Computed values

DFT (LDA) run on MoW2NbS5Te3 (Pm, no. 6), (001) biaxial strain, ε = -1% finished: calculated energy gap = 0.0 eV
CHGNet 0.3.0 (machine-learned potential) run on HfZrO4 (P-4m2), at 3 GPa finished: V/N = 11 Å^3/atom